DFT results

| crystal | space group | functional | isotropic shear modulus μ (Hill approximation) [GPa] | Young's modulus E in the Hill approximation [GPa] | elastic modulus C$_{11}$ [GPa] | elastic modulus C$_{12}$ [GPa] | elastic modulus C$_{13}$ [GPa] | elastic modulus C$_{33}$ [GPa] |
|---|---|---|---|---|---|---|---|---|
| C1 O1 Ti2 | #166 | MACE-MPA-0 (machine-learned potential) | 117.7 | 298.2 | 391.3 | 128.8 | 124.3 | 377.9 |